La on Hf's site next to Nb on Hf's site in monoclinic HfO2 [P21/c] (charge +2, spin 1, about C1 symmetry, nucleus: Hf with 7 O at 2.02 to 2.51 Å, 6.39 Å from the atom with the most spin) was studied in hybrid DFT (HSE06), where its net spin on the atom (in its Voronoi cell) equals -0.014 electrons, its net s spin on the atom (in its PAW sphere) equals -0.001 electrons, its net p spin on the atom (in its PAW sphere) equals -0.001 electrons and its net d spin on the atom (in its PAW sphere) equals -0.013 electrons.
A Ni atom occupying a Si lattice site in 3C-SiC (3C polytype, charge +1, spin 1/2, about C3v symmetry, nucleus: Si with 4 C at 1.88 to 1.89 Å, 3.07 Å from the atom with the most spin, mean of 3 alike) was studied in hybrid DFT (HSE06), where its net spin on the atom (in its Voronoi cell) equals 0.007 electrons, its net s spin on the atom (in its PAW sphere) equals -0.001 electrons, its net p spin on the atom (in its PAW sphere) equals -0.004 electrons and its net d spin on the atom (in its PAW sphere) equals 0.006 electrons.
A Ta atom occupying a Zr lattice site paired with a Mg atom occupying a Zr lattice site in m-ZrO2 (charge 0, spin 1/2, about C1 symmetry, nucleus: Ta with 7 O at 1.87 to 2.29 Å, part of the defect, 4.26 Å from the atom with the most spin) was studied in DD-PBE0 on HSE06 geometries (remark: this charge is never the stable one), where its net spin on the atom (in its Voronoi cell) equals 0.000 electrons.